Computed values

Within ωB97X-D3(BJ), the transition state of the gas-phase reaction Hf(CH3O)(MeCp)2(CH3) + B(OH)(OSiH3)2 → Hf(OB(OSiH3)2)(CH3O)(MeCp)2 + CH4 (singlet path; second reactant: a molecular model of boron's hydroxyl; surface modeled: silica) (remark: another of the model's groups binds in the highest saddle, which may lie too low) is found to have a breaking Hf–C bond length of 2.49 Å, a Mayer bond order of the breaking Hf–C bond of 0.77, a breaking H–O bond length of 1.16 Å, a Mayer bond order of the breaking H–O bond of 0.43, a length of the developing hafnium–oxygen bond of 2.13 Å and a Mayer bond order (MBO) of the Hf–O bond being formed of 0.67. the transition state of the gas-phase reaction HfCp2Cl2 + cyclo[CH2SiH2CH2SiH2] → Hf(CH2SiH2CH2SiH2(cyclo[CHCHCHCHCH]))CpCl2 (singlet path; second reactant: a molecular model of a carbosilane ring of two Si; surface modeled: a low-k organosilicate) was studied in ωB97X-D3(BJ) (remark: another of the model's groups binds in the highest saddle, which may lie too low), where its breaking Hf–C bond length equals 2.56 Å, its Mayer bond order of the breaking Hf–C bond equals 0.71, its breaking Si–C bond length equals 2.05 Å, its Mayer bond order of the breaking Si–C bond equals 0.70, its length of the developing hafnium–carbon bond equals 2.44 Å and its Mayer bond order (MBO) of the Hf–C bond being formed equals 0.54. the transition state of the gas-phase reaction Hf(CH3O)(MeCp)2(CH3) + HOSiH2OSiH2OH → Hf(OSiH2OSiH2OH)(CH3O)(MeCp)(CH3) + MeCpH (singlet path, step 2 of 2; path: direct proton transfer from the second OH; second reactant: a molecular model of a pair of neighbouring silanols; surface modeled: silica; MeCpH: 1-methylcyclopentadiene) was studied in ωB97X-D3(BJ), where its Hf-C internuclear distance for the bond broken in going from reactants to products equals 4.62 Å, its hafnium-carbon bond order from Mayer analysis for the bond that the reaction breaks equals 0.00, its H-O distance (shorter bond that the reaction breaks) equals 1.21 Å, its H-O Mayer bond order (shorter bond that the reaction breaks) equals 0.45, its H-O distance (longer bond that the reaction breaks) equals 4.27 Å and its H-O Mayer bond order (longer bond that the reaction breaks) equals 0.00. Within ωB97X-D3(BJ), the reactant complex of the gas-phase reaction Hf(CH3)2Cp2 + HOSiH2OSiH2OH → Hf(OSiH2OSiH2OH)(CH3)2Cp + CpH (singlet; path: direct proton transfer from the second OH; second reactant: a molecular model of a pair of neighbouring silanols; surface modeled: silica) is found to have a Hf-C internuclear distance for the bond broken in going from reactants to products of 2.49 Å, a hafnium-carbon bond order from Mayer analysis for the bond that the reaction breaks of 1.76, a H-O internuclear distance for the bond broken in going from reactants to products of 0.97 Å, a separation of the hafnium and oxygen atoms between which the reaction forms a bond of 4.60 Å, a Mayer bond order of the Hf–O bond formed in the reaction of 0.00 and a separation of the hydrogen and carbon atoms between which the reaction forms a bond of 2.87 Å.